Relaxed structures from a DFT study of the reaction C5H14NSi* → CH2* + C4H12NSi* at a full inhibitor layer of (dimethylamino)trimethylsilane (bound by SiMe3(NMe2) → SiC5H14N* + ½ H2; 0.9 per nm²) on bare NiSi(010), in the setting Pnma, whose b is the shortest axis

They can include metastable forms and reference structures, such as a clean host or a free molecule. Learned potentials proposed many of the starting structures, and made any amorphous part.

A slab (C5H14NNi40Si41), relaxed in r2SCAN+rVV10 with the first 32 atoms held:
101
Lattice="10.1792 0 0 0 11.0949 0 0 0 27.5" pbc="T T F"
Si 4.181 0.468 6
Si 9.271 0.468 6
Si 1.636 2.305 6
Si 6.726 2.305 6
Ni 5.048 3.819 6
Ni 10.138 3.819 6
Ni 2.503 4.502 6
Ni 7.593 4.502 6
Si 4.181 6.016 6
Si 9.271 6.016 6
Si 1.636 7.853 6
Si 6.726 7.853 6
Ni 5.048 9.367 6
Ni 10.138 9.367 6
Ni 2.503 10.049 6
Ni 7.593 10.049 6
Ni 2.586 1.045 7.674
Ni 7.676 1.045 7.674
Ni 0.041 1.728 7.674
Ni 5.131 1.728 7.674
Si 3.453 3.242 7.674
Si 8.543 3.242 7.674
Si 0.908 5.079 7.674
Si 5.998 5.079 7.674
Ni 2.586 6.593 7.674
Ni 7.676 6.593 7.674
Ni 0.041 7.276 7.674
Ni 5.131 7.276 7.674
Si 3.453 8.79 7.674
Si 8.543 8.79 7.674
Si 0.908 10.626 7.674
Si 5.998 10.626 7.674
Si 4.174 0.289 9.181
Si 9.272 0.289 9.191
Si 1.63 2.479 9.184
Si 6.721 2.494 9.184
Ni 10.1 3.922 9.341
Ni 5.015 3.944 9.388
Ni 2.485 4.61 9.386
Ni 7.572 4.607 9.369
Si 4.167 6.14 9.447
Si 9.258 6.115 9.413
Si 1.624 7.733 9.442
Si 6.709 7.75 9.414
Ni 5.025 9.258 9.382
Ni 10.114 9.261 9.395
Ni 2.462 9.939 9.355
Ni 7.559 9.935 9.373
Ni 2.58 1.06 10.605
Ni 7.677 1.077 10.589
Ni 0.034 1.718 10.614
Ni 5.126 1.708 10.596
Si 3.417 3.148 10.888
Si 8.52 3.173 10.911
Si 0.873 10.721 10.906
Si 5.979 10.722 10.884
Si 0.937 5.01 11.16
Si 6.022 5.036 11.197
Ni 7.639 6.625 11.197
Ni 10.156 7.223 11.24
Si 8.495 8.833 11.215
Si 3.493 8.852 11.164
Ni 2.55 6.647 11.304
Ni 5.099 7.232 11.3
Si 6.785 1.89 12.543
Ni 5.002 3.396 12.462
Ni 10.118 3.37 12.515
Si 1.531 8.359 12.54
Ni 2.482 10.5 12.486
Ni 7.522 10.519 12.498
Si 4.281 0.883 12.589
Si 9.329 0.894 12.574
Si 1.75 1.92 12.572
Ni 7.521 4.123 12.609
Ni 2.452 4.155 12.569
Si 9.238 5.547 12.63
Ni 4.981 9.752 12.564
Ni 10.018 9.76 12.58
Si 4.17 5.617 12.748
Si 6.657 8.234 12.765
C 7.026 7.678 14.546
H 4.018 8.165 14.48
H 2.568 7.154 14.621
H 8.086 7.391 14.584
H 6.838 4.062 14.66
N 4.388 6.08 14.706
C 3.584 7.302 14.992
H 2.706 4.838 15.07
H 4.267 4.015 15.209
H 6.933 8.587 15.154
C 3.737 4.941 15.425
Si 6.088 6.346 15.434
C 6.921 4.691 15.559
H 7.985 4.838 15.757
H 3.543 7.486 16.067
H 6.501 4.109 16.384
H 3.726 5.137 16.5
C 5.822 6.943 17.19
H 5.444 7.964 17.244
H 6.811 6.945 17.661
H 5.183 6.299 17.797
